DFT results

We ran HSE06+D3 on CdI2-type tin diselenide (remark: without LO-TO splitting) and found that its highest zone-center phonon frequency is 259 cm-1.

We ran HSE06 on GaAlBN3 (Imm2) (remark: without LO-TO splitting) and found that its highest zone-center phonon frequency is 998 cm-1.

We ran r²SCAN+D3(BJ) on Ca2SrHf2O7 (I4/mmm) (remark: without LO-TO splitting) and found that its highest zone-center phonon frequency is 770 cm-1.

When Cd2Zn3S2Se3 (Imm2) (-1.5% uniaxial strain along [010]) is calculated with PBEsol (remark: without LO-TO splitting), the highest zone-center phonon frequency is 301 cm-1.

We ran LDA on Zn2CdSe2Te (Cmc21) (remark: without LO-TO splitting) and found that its highest zone-center phonon frequency is 228 cm-1.

We ran PBEsol on MgWS4 (P2/c) (remark: without LO-TO splitting) and found that its highest zone-center phonon frequency is 448 cm-1.

We ran r2SCAN on In2Al3N5 (R-3m) (-1% uniaxial strain along [11-20]) (remark: without LO-TO splitting) and found that its highest zone-center phonon frequency is 753 cm-1.

When Co2IrAl3 (P4/mmm) is calculated with HSE06 (remark: without LO-TO splitting), the highest zone-center phonon frequency is 429 cm-1.

We ran PET-OMat-S (machine-learned potential) on SrMg2PtGe (I4mm) (remark: without LO-TO splitting) and found that its highest zone-center phonon frequency is 264 cm-1.

We ran PBEsol on Sn7Se2Te5 (C2/m) (remark: without LO-TO splitting) and found that its highest zone-center phonon frequency is 132 cm-1.

When TiCoSi (P4/nmm) (at 10 GPa) is calculated with HSE06 (remark: without LO-TO splitting), the highest zone-center phonon frequency is 470 cm-1.

When Ta2MoAsP2 (Amm2) is calculated with PBEsol (remark: without LO-TO splitting), the highest zone-center phonon frequency is 391 cm-1.

We ran BLYP on Rb2AuCl (R-3m) (remark: without LO-TO splitting) and found that its highest zone-center phonon frequency is 101 cm-1.

We ran PBEsol on corundum-type V2O3 (R-3c) (-1.2% biaxial strain in the (10-10) plane) (remark: doubtful; without LO-TO splitting) and found that its highest zone-center phonon frequency is 649 cm-1.

We ran WC on CsC2N2Br (R-3m) (remark: without LO-TO splitting) and found that its highest zone-center phonon frequency is 2100 cm-1.

When HfZrSnS6 (R3) is calculated with rVV10 (remark: without LO-TO splitting), the highest zone-center phonon frequency is 316 cm-1.

When SnO (Pmn21) is calculated with LDA (remark: doubtful: it relaxed to a cell whose proportions differ from the given one's by over 8%; without LO-TO splitting), the highest zone-center phonon frequency is 484 cm-1.

We ran MACE-MPA-0 (machine-learned potential) on ilmenite-type zinc metasilicate (R-3) (-2.25% uniaxial strain along [1-100], other dimensions held) (remark: without LO-TO splitting) and found that its highest zone-center phonon frequency is 772 cm-1.

When Hf2CrIn (P4/mmm) (+1.6% uniaxial strain along [100]) is calculated with PBEsol (remark: doubtful: differences from other cells or methods may come from unequal k-meshes, smearings or other settings; without LO-TO splitting), the highest zone-center phonon frequency is 206 cm-1.

We ran r2SCAN on In2Ga2N3As (Pmm2) (on the lattice of In2Al2N3As) (remark: without LO-TO splitting) and found that its highest zone-center phonon frequency is 582 cm-1.

When BeZnTe2 (I-42d) is calculated with PBEsol (remark: without LO-TO splitting), the highest zone-center phonon frequency is 480 cm-1.

When V2In (I4/mmm) (-2% biaxial strain in the (001) plane) is calculated with HSE06 (remark: without LO-TO splitting), the highest zone-center phonon frequency is 335 cm-1.

We ran SevenNet-l3i5 (machine-learned potential) on VCrPt4 (Pmmm) (+3% uniaxial strain along [010]) (remark: without LO-TO splitting) and found that its highest zone-center phonon frequency is 225 cm-1.

We ran HSE06 on Y2Ir2In (Immm) (+3% biaxial strain in the (100) plane, other dimensions held) (remark: without LO-TO splitting) and found that its highest zone-center phonon frequency is 174 cm-1.